Calculated properties

freestanding (210)-oriented brookite (Pbca) TiO₂ film 4 cation layers thick, indexed on a 9.2 × 5.4 × 5.1 Å cell, with 7 H2O taken up on each face per 73 Å² cell / r²SCAN on r²SCAN+rVV10 geometries (remark: the same calculation in r2SCAN+rVV10 missed its lab check) / surface energy γ (mean of both faces, relative to the crystal and free H2O at 0 K) -0.56 J/m² / adsorption energy per H₂O relative to the bare film (negative if favorable) -0.951 eV
free-standing (101̄0) film of 8 cation layers cut from hexagonal (P-3m1) La₂O₃, indexed on a 3.9 × 3.9 × 6.1 Å cell, bare / one-shot HSE06 on r²SCAN+rVV10 orbitals and geometries (remark: not checked against measurements) / surface energy γ (mean of both faces) 1.33 J/m² / relative energy vs. bulk hexagonal P-3m1 phase 248.0 meV per cation
substrate-free GeO₂ film (tetragonal rutile, P42/mnm) with (101) orientation and 6 layers of cations, 2×1 cell, with 2 NH3 taken up on each face per 46 Å² cell / r²SCAN+rVV10 (remark: not checked against measurements) / surface energy γ (mean of both faces, relative to the crystal and free NH3 at 0 K) 0.79 J/m² / energy relative to bulk rutile (P42/mnm) and isolated NH₃ at 0 K 189.0 meV per cation / adsorption energy per NH₃ relative to the bare film (negative if favorable) -1.850 eV
freestanding (100)-oriented antipolar Pbca Hf₀.₅Zr₀.₅O₂ thin film with a thickness of 2 cation layers, indexed on a 10.0 × 5.2 × 5.1 Å cell, Hf and Zr in alternate planes, bare / LDA on r²SCAN+rVV10 geometries (remark: not checked against measurements; it may have no barrier to the lower form; only metastable) / surface energy γ (mean of both faces) 1.88 J/m² / energy measured from that of the bulk P21/c monoclinic structure 1586.5 meV per cation / absolute value of the vacuum-level discontinuity across the film 0.00 eV
a free-standing (110) film of 8 cation layers cut from cubic (fluorite, Fm-3m) CeO2, with 2 NH3 taken up on each face per 42 Å² cell / LDA on r²SCAN+rVV10 geometries (remark: not checked against measurements) / surface energy γ (mean of both faces, relative to the crystal and free NH3 at 0 K) 0.61 J/m² / energy referenced to the cubic fluorite bulk (Fm-3m) and gaseous NH₃ at 0 K 198.6 meV per cation / adsorption energy per NH₃ relative to the bare film (negative if favorable) -0.949 eV
Pt(465) (Fm3̄m), unreconstructed, vicinal to (111) / r²SCAN+rVV10 on rescaled PBEsol geometries (remark: not checked against measurements; run without spin, though a magnetic state lies lower) / surface energy γ 2.15 J/m²; vs observed: Pt (Fm-3m): mean surface energy = 2.28 J/m² (at the melting point)
free-standing (100) slab of tetragonal (P42/nmc) HfO₂ with 8 cation layers, indexed on a 3.6 × 3.6 × 5.2 Å cell, 2×1 cell, bare / r²SCAN+rVV10 (remark: not checked against measurements; it may have no barrier to the lower form; only metastable) / surface energy γ (mean of both faces) 2.08 J/m² / energy measured from that of the bulk P21/c monoclinic structure 724.6 meV per cation / energy relative to the most stable structure found for this film 126 meV per cation / absolute value of the vacuum-level discontinuity across the film 1.60 eV
W(433) (Im3̄m), unreconstructed, vicinal to (211) / r²SCAN+rVV10 on rescaled PBEsol geometries (remark: not checked against measurements) / surface energy γ 4.23 J/m²; vs observed: W (Im-3m): mean surface energy = 2.9 J/m² (crystal-vapour)
theta-Al₂O₃ (100) slab model (space group C2/m, 6 cation layers, no substrate), indexed on a 11.8 × 2.9 × 5.6 Å cell, 2×1 cell, with 1 × (O replaced by 2 Cl) on each face per 33 Å² cell / r²SCAN on r²SCAN+rVV10 geometries (remark: not checked against measurements) / surface energy γ (mean of both faces, relative to the crystal and free HCl and H2O at 0 K) 1.08 J/m² / energy with respect to corundum-structured α (R3̄c) bulk and isolated gas-phase HCl and H₂O at 0 K 237.7 meV per cation / energy above α (corundum, R3̄c) of the parent bulk crystal 54.6 meV per cation / total-energy change per oxygen atom of the bare film replaced by 2 Cl, with uptake of HCl and release of H₂O (exothermic if negative) 0.578 eV / absolute value of the vacuum-level discontinuity across the film 0.01 eV
substrate-free SnO₂ film (tetragonal rutile, P42/mnm) with (110) orientation and 6 layers of cations, 2×1 cell, bare / r²SCAN on r²SCAN+rVV10 geometries (remark: not checked against measurements) / surface energy γ (mean of both faces) 1.33 J/m² / excess energy over the rutile-type (P42/mnm) bulk crystal 296.4 meV per cation / absolute value of the vacuum-level discontinuity across the film 0.00 eV
free-standing (110) slab of tetragonal (P42/nmc) ZrO₂ with 6 cation layers, indexed on a 3.6 × 3.6 × 5.2 Å cell, with 1 HCl taken up on each face per 26 Å² cell / HSE06 on r²SCAN+rVV10 geometries (remark: not checked against measurements; it may have no barrier to the lower form; only metastable) / surface energy γ (mean of both faces, relative to the crystal and free HCl at 0 K) 0.81 J/m² / energy with respect to the bulk monoclinic (P21/c) phase and isolated HCl at 0 K 317.6 meV per cation
Ir (Fm3̄m), (5 3 -1) surface, unreconstructed, vicinal to (110) / r²SCAN+rVV10 on rescaled PBEsol geometries (remark: not checked against measurements) / surface energy γ 3.62 J/m²